Simulation summary

Q: What does RPBE//r2SCAN+rVV10 give for the etch step *Y + *OH + HCl(g) + H2O(g) → *Y-Cl + H2O(g) + H2O(g) (HCl turning OH into H2O, with H2O as the proton's relay) on hydroxylated bixbyite Y2O3(111), with 3.1 bridging OH per nm² (surface unit cell of 1.94 nm²) (remark: not checked against measurements)?
A: The E_coads of both molecules before reaction (negative if bound) is -0.23 eV, the ΔE_r from isolated reactants to desorbed products is -0.94 eV, the reaction energy before product desorption, relative to the separated reactants is -1.64 eV and the energy to desorb both gaseous products is 0.70 eV.

Q: What does rev-vdW-DF2 give for Al(CH3CH(CH2)CH3)2(Cp)* → Al(CH3CH(CH2)CH3)2* + (Cp)* on the Al/Rh-terminated RhAl(110) surface (remark: this method missed its lab check; an adsorbate's ring lies on the surface, and has nearly left its metal; no saddle was found on the path)?
A: The peak energy of the proposed reaction pathway with respect to the adsorbed reactant is 0.00 eV.

Q: What does r²SCAN give for the 13 non-hydroxyl O atoms (those within 4 Å of the defect) at interstitial H (charge -1; as a hydroxyl; nearest metals Zn at 2.4 Å, Ga at 2.4 Å, Zn at 2.5 Å, Zn at 2.7 Å and Zn at 2.7 Å) in amorphous Ga-Zn oxide (Ga:Zn = 1:5) (remark: not checked against measurements; a learned potential made the glass; metals trap two of the electrons, and in HSE06 such forms are almost never as stable as charge +1; includes a lasting rearrangement of the glass; without the cell's charged background, about 0.2 eV higher per unit of positive charge)?
A: The mean initial-state O 1s core-level shift (CLS) in binding energy vs. the same atoms without the defect is -0.04 eV.

Q: What does ωB97X-D3(BJ) give for TS(CoH(PF3)3 + NH3 → CoH2(NH2)(PF3)3, gas-phase oxidative addition) (quintet path)?
A: The N-H distance (breaking bond) is 1.54 Å, the Mayer bond index of the breaking N···H bond is 0.28, the interatomic distance R(Co-N) of the incipient bond is 1.96 Å, the Mayer bond order of the developing cobalt–nitrogen bond is 0.69, the interatomic distance R(Co-H) of the incipient bond is 2.13 Å and the Mayer bond order of the developing cobalt–hydrogen bond is 0.12.

Q: What does ωB97M-V//r2SCAN+rVV10 give for SiH3 adsorbed on Si(111), with one H on each top Si atom (coverage 0.87 per nm², reacted: SiH4 (with H from the surface, unbound)) (remark: not checked against measurements; other products may be lower)?
A: The reactive adsorption energy from the gas (negative if exothermic) is -0.70 eV.

Task: estimate the DD-r2SCAN result for a gallium-site vacancy complexed with tungsten on the indium site in IGZO [P2/m] (cations ordered, In site, first shell of 6 O with mean distance 2.19 Å, m_tot = 2 μB at q = +2 and 1 μB at q = +1).
Answer: E(+2/+1) - E_VBM 1.35 eV and E_CBM - E(+2/+1) 2.74 eV

Task: estimate the RPBE ΔSCF on r2SCAN+rVV10 geometries result for a Cl atom (bonded to Nb; one of 2 alike) of intact adsorbed NbCl5 on O(2×2)/Ru(0001) surface with hcp-site O at 1/4 ML coverage (θ = 0.99 nm⁻²) (remark: not checked against measurements).
Answer: ΔE_B(Cl 2p3/2) + Φ(adsorbate-free surface), relative to the average over 5 Cl bonded to Nb in gaseous NbCl5 -3.08 eV

Task: estimate the HSE06 on r2SCAN geometries result for a Zn atom (bonded to 4 O; 3.44 Å from the defect) at an O vacancy (charge 0; the missing O was bonded to 3 In; nearest metals In at 1.7 Å, In at 2.1 Å, In at 2.5 Å, In at 3.1 Å and In at 3.1 Å) in amorphous In-Ga-Zn-O (In:Ga:Zn = 4:1:1) (remark: such values missed their lab check; a learned potential made the glass; it may ionize in a larger cell).
Answer: C_Q (e²qQ/h) of ⁶⁷Zn -24.5 MHz

Task: estimate the r2SCAN+rVV10 result for a 5-atom Al cluster on the bare GaN(10-10) surface (lowest-energy geometry found, no chemical reaction with the support) (remark: this method missed its lab check; the intact adatom is only metastable).
Answer: energy gain per atom on clustering of isolated adatoms (positive if clustering is favourable) 0.65 eV

Q: What does r2SCAN+rVV10 give for the band of the O-H stretch of weakly hydrogen-bonded OH bonded to Si (the lower in wavenumber of 2 such; one mode per cell) at the reacting site before the step O-Hf(C5H5)2Cl* + H2O → O-Hf(C5H5)2(OH)* + HCl (earlier: HfCp2Cl2 binds at O-H and loses Cl as HCl) on SiO2(101) (α-cristobalite, 4.9 single silanols/nm²) (1.6 nm² supercell) (remark: not checked against measurements)?
A: The IR intensity per cell with the field normal to the surface is 100 km/mol.

Q: What does RPBE on r2SCAN geometries give for K migration by the vacancy mechanism in RuSi [Pm-3m] (on Si's site, paired with a vacancy of Si, rich limits set by the pure elements or spontaneous vacancies, ignoring other compounds) (remark: the same calculation in r2SCAN missed its lab check; may not be converged with the cell's size; diffusion in real samples may be far faster)?
A: The activation energy for diffusion including vacancy formation in the ruthenium-rich limit is 1.80 eV and the activation energy for diffusion including vacancy formation in the silicon-rich limit is 2.27 eV.

Q: What does rev-vdW-DF2 give for an ordered monolayer of the amine C10H6F17N (R-NH2 → RNH2*, R = 1H,1H,2H,2H-perfluorodecyl) on adsorbate-free monoclinic ZrO2(-111) surface (surface density 3.38 molecules per nm², 3 in each cell) (remark: this kind of calculation missed its lab check; such changes were mostly too negative)?
A: The ΔΦ (vacuum level shift, no band bending) is -1.05 eV.

Task: estimate the r²SCAN result for a single H atom inserted into amorphous Ru72B28 (1.67, 1.69 and 1.75 Å from nearby ruthenium atoms, at the highest TS of one cell's lowest-barrier percolating path) (remark: a learned potential made the glass).
Answer: imaginary frequency of H with host atoms frozen, lowest of three modes 648 1/cm, frozen-host H vibrational frequency ν_2 (second of three in ascending order) 1435 1/cm and hydrogen vibrational wavenumber in the fixed host (highest of three modes) 1921 1/cm

Task: estimate the G0W0@ωB97X-D3(BJ)//ωB97X-D3(BJ) result for gaseous GaMe(OtBu) (name: (tert-butoxo)(methyl)gallium) (remark: not checked against measurements).
Answer: ionization energy of occupied level 7, counted from the highest, degenerate levels grouped 13.1 eV, ionization energy of occupied level 8, counted from the highest, degenerate levels grouped 13.5 eV, ionization energy of occupied level 9, counted from the highest, degenerate levels grouped 14.1 eV, ionization energy of occupied level 10, counted from the highest, degenerate levels grouped 15.3 eV, ionization energy of occupied level 11, counted from the highest, degenerate levels grouped 15.8 eV and ionization energy of occupied level 12, counted from the highest, degenerate levels grouped 18.2 eV

Q: What does r²SCAN give for α-Ga2O3 (R-3c) doped with Ti on 1.56% of the Ga sites (6.5×10²⁰ cm⁻³) (neutral dopant array, unrelaxed cell (undoped r2SCAN lattice), site symmetry 1, SOC off) (remark: not checked against measurements; another form is close in energy, and other methods may prefer it; dopant states pin the Fermi level, so the carrier count is an estimate)?
A: The mean energy of the second-lowest majority-spin Ti d level in the conduction band relative to the VBM is 4.76 eV, the minimum energy of the second-lowest majority-spin Ti d band within the conduction band, measured from the valence-band edge is 4.69 eV, the top of the second-lowest majority-spin Ti d-derived conduction-band level, measured from the valence band maximum is 4.91 eV, the filling of the second-lowest majority-channel Ti d resonance in the conduction band is 0.0 % and the percentage of the second-lowest majority-spin Ti d level in the conduction band residing on the Ti atom is 81 %.

Task: estimate the HSE06 on r2SCAN geometries result for an In atom (bonded to 5 O; 2.77 Å from the defect) at interstitial H (charge -1; as a hydroxyl; nearest metals In at 2.5 Å, In at 2.6 Å, In at 2.8 Å, In at 3.0 Å and In at 3.3 Å) in amorphous In-Ga oxide (In:Ga = 3:1) (remark: such values missed their lab check, which had only other elements; a learned potential made the glass; it may ionize in a larger cell; metals trap two of the electrons, and in HSE06 such forms are almost never as stable as charge +1).
Answer: ¹¹⁵In C_Q -265 MHz